compound, space group, functional, density [g/cm³], mean distance to the nearest neighbour [Å], lattice constant a [Å], lattice constant b [Å], lattice constant c [Å], mean distance from Sn to its 4 nearest neighbours [Å]
GeS4Se4Sn3, "P222, orthorhombic", r2SCAN+D3(BJ), 3.993, 2.410, 6.249, 6.428, 9.039, 2.460